Simulation summary

Task: estimate the GGA-PBEsol result for Co2Ni2GeSi3 in Pm.
Answer: formation energy -0.5 eV per atom

Task: estimate the r²SCAN result for C49 TiGe2.
Answer: formation energy -0.4 eV per atom

Task: estimate the optB86b-vdW result for Mo3Ti4N7 in C2/m (remark: doubtful: it includes the strain energy of another functional's geometry).
Answer: formation energy -1.3 eV per atom

Q: What does GGA-PBEsol give for TiSn2O6 in C2?
A: The formation energy is -2.1 eV per atom.

Task: estimate the LDA result for GeH4 in Cmcm.
Answer: formation energy 0.1 eV per atom

Task: estimate the r2SCAN+rVV10 result for TaRuCN in P4/mmm (remark: doubtful: it includes the strain energy of another functional's geometry).
Answer: formation energy -0.2 eV per atom

Task: estimate the r²SCAN result for Mn2SeTe in C222 (remark: doubtful: it includes the strain energy of another functional's geometry).
Answer: formation energy -0.7 eV per atom

Task: estimate the GGA-PBE result for PbSiCSn in R3m (remark: doubtful: it includes the strain energy of another functional's geometry).
Answer: formation energy 0.5 eV per atom

Q: What does revTPSS give for InSc2AlN4 in I-4m2 (remark: doubtful: it includes the strain energy of another functional's geometry)?
A: The formation energy is -1.1 eV per atom.

Task: estimate the GGA-PBE result for SnSi4C5 in R3m.
Answer: formation energy 0.1 eV per atom

Q: What does rev-vdW-DF2 give for TaMoSTe3 in P3m1?
A: The formation energy is -0.5 eV per atom.

Q: What does WC give for Ga5AlP6 in Pm (remark: doubtful: it includes the strain energy of another functional's geometry)?
A: The formation energy is -0.4 eV per atom.

Q: What does GGA-PBEsol give for B4NPAs2 in R3m?
A: The formation energy is 0.0 eV per atom.

Task: estimate the LDA result for Na2Au2SeTe in P4mm.
Answer: formation energy -0.4 eV per atom

Task: estimate the r2SCAN+rVV10 result for B4N3Sb in Amm2.
Answer: formation energy 0.0 eV per atom

Q: What does LDA give for WS3 in P4/nmm (remark: doubtful: it includes the strain energy of another functional's geometry)?
A: The formation energy is -0.2 eV per atom.

Q: What does GGA-PBEsol give for K6Cl5I in Cmmm?
A: The formation energy is -1.9 eV per atom.

Task: estimate the PW91 result for PbVN2F2 in Pm (remark: doubtful: it includes the strain energy of another functional's geometry).
Answer: formation energy -1.0 eV per atom

Q: What does GGA-PBE give for HfCSe4 in C2/m (remark: doubtful: it includes the strain energy of another functional's geometry)?
A: The formation energy is -0.1 eV per atom.

Q: What does PET-OMat-S (machine-learned potential) give for Pt3NiAl4 in R3?
A: The formation energy is -0.9 eV per atom.

Task: estimate the LDA result for Al4As3 in R-3m (remark: doubtful: it includes the strain energy of another functional's geometry).
Answer: formation energy -0.2 eV per atom

Q: What does GGA-PBE give for MnFe6Co in P4/mmm?
A: The formation energy is 0.0 eV per atom.

Q: What does GGA-PBEsol give for Cd2Co3O5 in I-4m2?
A: The formation energy is -0.8 eV per atom.

Task: estimate the r2SCAN+D4 result for In4NPAs2 in R3m (remark: doubtful: it includes the strain energy of another functional's geometry).
Answer: formation energy -0.1 eV per atom

Task: estimate the rev-vdW-DF2 result for WMoSe2Te2 in P-6m2.
Answer: formation energy -0.4 eV per atom

Task: estimate the GGA-PBEsol result for stannite-type Cu2ZnGeSe4.
Answer: formation energy -0.3 eV per atom

Q: What does r²SCAN give for Ta3Mo2CrN6 in P3m1 (remark: doubtful: it includes the strain energy of another functional's geometry)?
A: The formation energy is -0.8 eV per atom.

Task: estimate the GGA-PBEsol result for In5Al2P2As5 in R3m.
Answer: formation energy -0.2 eV per atom

Q: What does PW91 give for InAlO3 in R32 (remark: doubtful: it includes the strain energy of another functional's geometry)?
A: The formation energy is -2.3 eV per atom.

Task: estimate the PET-OMat-S (machine-learned potential) result for ScHf2Zr in Pmm2.
Answer: formation energy 0.0 eV per atom

Experiment gives SiC (P63mc) a formation enthalpy of -66.6 kJ/mol (4H).
Task: estimate the GGA-PBEsol result for 4H-SiC.
Answer: formation energy -0.3 eV per atom

Q: What does PBE+U give for NaBaV2F11 in I4/m?
A: The formation energy is -3.2 eV per atom.